Within rVV10, a nanosheet of TlHCl₂ in P2₁/m (number of layers: 2) is found to have a cleavage energy of 0.2 J/m2.
A nanosheet of Na₂HfI₆ in R-3 (number of layers: 3) was studied in r²SCAN+D3(BJ), where its cleavage energy equals 0.2 J/m2.
Within rVV10, a nanosheet of Ge₂Te₃ in P-31m (number of layers: 4) is found to have a cleavage energy of 0.5 J/m2.
Within r²SCAN+rVV10, a nanosheet of AlCl₃ (aluminum chloride) in R-3 (number of layers: 2) is found to have a cleavage energy of 0.2 J/m2.
Within r²SCAN+D3(BJ), a sheet of Zr2TiS3Se3 in Cm (2 layers) is found to have a cleavage energy of 0.4 J/m2.
Within r²SCAN+D3(BJ), a nanosheet of Ta₃WSe₈ in Cm (1 ML) is found to have a cleavage energy of 0.5 J/m2.
Within r²SCAN+D3(BJ), a nanosheet of InGaSe₃ in Cmc2₁ (number of layers: 2) is found to have a cleavage energy of 0.3 J/m2.
A sheet of Ni5GeS2 in I4/mmm (2 layers) was studied in r²SCAN+rVV10, where its cleavage energy equals 0.5 J/m2.